crystal  system  method  remark  result
the reaction SiF2I2* → SiFI2* + F* on Mo/Si-terminated tetragonal MoSi2(110)  -  r²SCAN+rVV10//rev-vdW-DF2  not checked against measurements  surface reaction energy ΔE, each adsorbate in its own cell -0.25 eV
La2Hf2O7 (amorphous)  reaction Hf-O + NH3 → Hf-NH2 + H-O of one molecule with one Hf-O bond, one representative site: d(Hf–O) = 2.02 Å, attacked Hf neighbors 6 O, leaving O neighbors 2 Hf + 1 La, ∠Hf–O–X = 104°, 138° from this bond  rev-vdW-DF2 on r²SCAN+rVV10 geometries  the same calculation in r2SCAN+rVV10 missed its lab check on reaction energies; a learned potential made the glass; other bonds change too; the search is unsure in glasses with a metal; the attacked bond doesn't fully break  net reaction energy E_rxn (reference: molecule in vacuum and empty glass matrix, negative values favorable) 1.91 eV
bare (110) facet of GaSb  etch step (*Sb)2(*SbCl)GaCl → the surface without it + GaCl(g) (GaCl leaving; once the site has reacted with 1 Cl2), cell area 1.58 nm²  rev-vdW-DF2//r²SCAN+rVV10  not checked against measurements  E_rxn to the isolated products 1.41 eV; product desorption energy 0.82 eV
HCOOH* → HCO* + OH* on CO-precovered Ir(111) (7.8 CO/nm²)  A = 1.03 nm²  rev-vdW-DF2  not checked against measurements; the layer rearranges into a higher form than its reference, and a lower one may exist  surface reaction energy ΔE, each adsorbate in its own cell 0.46 eV
decomposition CHNH2* → NH2* + CH* on θ-CuAl2(101) with Al/Cu termination  -  RPBE//rev-vdW-DF2  not checked against measurements  surface reaction energy ΔE, each adsorbate in its own cell -0.56 eV
surface step Rh(cyclo[CCH2CH2CHCHCH2CH2CH])* → Rh* + cyclo[CCH2CH2CHCHCH2CH2CH]* on O-precovered Rh(211) (15.0 O nm⁻²)  A = 1.07 nm²  optB88-vdW//rev-vdW-DF2  this method puts whole depositions too far uphill; the surface itself rearranges; the layer rearranges into a higher form than its reference, and a lower one may exist; the search may have missed a lower arrangement of the layer  surface reaction energy ΔE, each adsorbate in its own cell 0.40 eV
H-terminated Ge(001)-(2×1) except at the reaction site  reaction Sb(CH3)3(g) → Sb(CH3)2* + CH3* (dissociative adsorption) at the two atoms of one dimer (bare Ge and bare Ge), surface supercell of 2.56 nm²  r²SCAN+rVV10  not checked against measurements; one fragment hasn't reached its own site; other bonds change too  reaction energy relative to the separated reactants -1.96 eV
dimer-reconstructed Si(100)-(2×1) surface with each dimer atom capped by one F  etch step (*Si)2(*SiF)SiF + F(g) → (*Si)(*SiF)SiF2 + *Si• (F• breaking the Si-Si back bond; biaxially strained by -2%), cell area 1.14 nm²  HSE06-D3(BJ)//r²SCAN+rVV10  not checked against measurements; its electronic state is in doubt  reaction energy from the separated reactants to the product -3.36 eV; reaction energy from the separated reactants to the product, at the best site found -3.47 eV
As2Se3 (amorphous)  reaction As-Se + HF → As-F + H-Se of one molecule with one As-Se bond, single reaction site picked for a low TS: breaking bond 2.41 Å, first shell of attacked As 3 Se, first shell of leaving Se 2 As, angle at leaving atom 89°  r²SCAN on r²SCAN+rVV10 geometries  the same calculation in r2SCAN+rVV10 missed its lab check on reaction energies; a learned potential made the glass  net reaction energy E_rxn (reference: molecule in vacuum and empty glass matrix, negative values favorable) 0.28 eV
MgSiO3 (amorphous)  reaction Si-O + H2 → Si-H + H-O of one molecule with one Si-O bond, lowest located in a site search for this bond type  r²SCAN+rVV10  this method missed its lab check on reaction energies; a learned potential made the glass; the search is unsure in glasses with a metal  net reaction energy E_rxn (reference: molecule in vacuum and empty glass matrix, negative values favorable) 0.35 eV
surface reaction MoOF4_ads → MoOF3_ads + F_ads on single-crystal Mo(321)  -  r²SCAN+rVV10//rev-vdW-DF2  this method puts whole depositions too far uphill  surface reaction energy ΔE, each adsorbate in its own cell -1.63 eV
CH3F(ads) → CH3(ads) + F(ads) on Al/Cu-terminated η2-CuAl(001) in the b < c < a axis setting  -  rev-vdW-DF2  not checked against measurements  surface reaction energy ΔE, each adsorbate in its own cell -2.66 eV
β-Si3N4(0001) with 6.0 NH2 and 6.0 NH per nm²  etch step (*N)2(*NH)Ti(NH2) + HF(g) → (*N)2(*NH)TiF + NH3(g) (HF replacing NH2; Ti in place of the reacting Si atom), 1.50 nm² cell  HSE06-D3(BJ)//r²SCAN+rVV10 with a ωB97M-V cluster correction  not checked against measurements  reaction energy from separated reactants to separated products -1.29 eV; E(adsorbed products) − E(separated reactants) -1.50 eV; desorption energy of the gas-phase product 0.21 eV
reaction Ni(iPr-amd)* + H* → Ni* + HiPr-amd* on Ni/Si-terminated NiSi(010) (axes b < a < c)  HiPr-amd: N,N'-diisopropylacetamidine, iPr-amd: N,N'-diisopropylacetamidinate  r²SCAN+rVV10//rev-vdW-DF2  this method puts whole depositions too far uphill  surface reaction energy ΔE, each adsorbate in its own cell 0.34 eV
SiO2 (amorphous, ordinary density, from bond switching)  reaction Si-O + HCl → Si-Cl + H-O of one molecule with one Si-O bond, single reaction site picked for a low TS: breaking bond 1.64 Å, first shell of attacked Si 4 O, first shell of leaving O 2 Si, angle at leaving atom 113°  PBE0-D3(BJ) on r²SCAN+rVV10 geometries  the same calculation in r2SCAN+rVV10 missed its lab check on reaction energies; the glass is a bond-switching model  net reaction energy E_rxn (reference: molecule in vacuum and empty glass matrix, negative values favorable) 0.37 eV
reaction CH2C(C)CH* → CH2CC* + CH* on Al-terminated RuAl(100) precovered with 1.9 tmm per nm²  1.07 nm² cell, tmm: trimethylenemethane  RPBE//rev-vdW-DF2  not checked against measurements  surface reaction energy ΔE, each adsorbate in its own cell 0.28 eV
reaction Cu(hfac)(vtms)* + O* → Cu(vtms)* + CF3C(O)2CHC(CF3)O* on Cu(111)  hfac: hexafluoroacetylacetonate, vtms: vinyltrimethylsilane, SiC5H12  optB88-vdW//rev-vdW-DF2  this method puts whole depositions too far uphill  surface reaction energy ΔE, each adsorbate in its own cell 0.33 eV
amorphous HfO2 with 6.7 × 10¹⁴ OH groups/cm²  reaction O-H* + AlMe2Cl → O-AlMeCl* + CH4 (first ligand exchange), simulation cell of area 1.19 nm²  rev-vdW-DF2//r²SCAN+rVV10  not checked against measurements; one patch of a glass that a learned potential made; other bonds change too  reaction energy from separated reactants to separated products -3.05 eV; ΔE_rxn from separated reactants to products still adsorbed on the surface -3.25 eV; desorption energy of the gas-phase product 0.20 eV
reaction Al(C2H5)2(EtCp)* → Al(C2H5)2* + (EtCp)* on Al-terminated Ni2Al3(10-11)  -  rev-vdW-DF2  this method puts whole depositions too far uphill; an adsorbate's ring lies on the surface, and has nearly left its metal  surface reaction energy ΔE, each adsorbate in its own cell -0.52 eV
bare Pt(111)  reaction W(CO)5* → W(CO)4* + CO* (further dissociation; following W(CO)6 → W(CO)5* + CO*; the grafted W is bonded to four Pt of the surface), 1.07 nm² cell  r²SCAN+rVV10  not checked against measurements; its electronic state is in doubt  reaction energy ΔE 0.06 eV; ΔE to the best-site product found -0.18 eV
SiH3CH3* → CH3* + SiH3* step on Si-terminated tetragonal-phase WSi2(112) at an O pre-coverage of 12.9 nm⁻²  A = 1.24 nm²  rev-vdW-DF2  not checked against measurements; the surface itself rearranges; may include a further rebuilding of the surface  surface reaction energy ΔE, each adsorbate in its own cell 0.06 eV
SiH4(ads) → SiH3(ads) + H(ads) on Si-terminated NbSi2(10-12), N(CH3)2-precovered at 3.9 nm⁻²  A = 1.53 nm²  optB88-vdW//rev-vdW-DF2  not checked against measurements; the layer rearranges into a higher form than its reference, and a lower one may exist; it may split as it lands  surface reaction energy ΔE, each adsorbate in its own cell -0.63 eV
Ga2O3 (amorphous)  reaction Ga-O + HBr → Ga-Br + H-O of one molecule with one Ga-O bond, representative scissile bond of 2.01 Å, attacked Ga center 6-fold coordinated by O, departing O 3-fold by Ga, angled 107° and 131° from that bond  PBE0-D3(BJ) on r²SCAN+rVV10 geometries  the same calculation in r2SCAN+rVV10 missed its lab check on reaction energies; a learned potential made the glass; other bonds change too; the search is unsure in glasses with a metal; the molecule falls apart with no barrier  net reaction energy E_rxn (reference: molecule in vacuum and empty glass matrix, negative values favorable) 1.00 eV
elementary step CH3CH2OH* ⟶ CH2CH2OH* + H* on a Ru(0001) surface precovered with 1,5-cyclooctadiene at 1.3 nm⁻²  1.59 nm² cell, cod: 1,5-cyclooctadiene  rev-vdW-DF2  not checked against measurements  surface reaction energy ΔE, each adsorbate in its own cell -0.17 eV